Calculated properties

## Cs2Dy2Se3S (space group P3m1)
r²SCAN+rVV10 results
Bader partial charge averaged over Cs sites: 0.77 e
Bader partial charge averaged over Dy sites: 1.92 e
Bader partial charge averaged over Se sites: -1.33 e
Bader partial charge averaged over S sites: -1.39 e

## monoclinic RuV (space group #10)
r2SCAN meta-GGA results
Bader partial charge averaged over V sites: 1.09 e
Bader partial charge averaged over Ru sites: -1.09 e

## monoclinic K6H2ClF3 (space group #12)
r2SCAN meta-GGA results
Bader partial charge averaged over K sites: 0.84 e
Bader partial charge averaged over H sites: -0.78 e
Bader partial charge averaged over Cl sites: -0.83 e
Bader partial charge averaged over F sites: -0.88 e

## hexagonal NiZrMg14 (space group #187)
r2SCAN meta-GGA results
Bader partial charge averaged over Mg sites: 0.65 e
Bader partial charge averaged over Zr sites: -5.87 e
Bader partial charge averaged over Ni sites: -3.18 e

## monoclinic NbZr3Cr4F24 (space group #6)
r²SCAN+U results
Bader partial charge averaged over Cr sites: 1.67 e
Bader partial charge averaged over Zr sites: 2.89 e
Bader partial charge averaged over Nb sites: 2.73 e
Bader partial charge averaged over F sites: -0.75 e

## rhombohedral RuTiF6 (space group #148)
r²SCAN+U results
Bader partial charge averaged over Ti sites: 2.51 e
Bader partial charge averaged over Ru sites: 1.54 e
Bader partial charge averaged over F sites: -0.67 e

## triclinic In3Au7 (space group #2)
r2SCAN meta-GGA results
Bader partial charge averaged over Au sites: -0.37 e
Bader partial charge averaged over In sites: 0.87 e

## orthorhombic RhGaCuO4 (space group #74)
r²SCAN+U results
Bader partial charge averaged over Cu sites: 1.15 e
Bader partial charge averaged over Ga sites: 1.98 e
Bader partial charge averaged over Rh sites: 1.40 e
Bader partial charge averaged over O sites: -1.13 e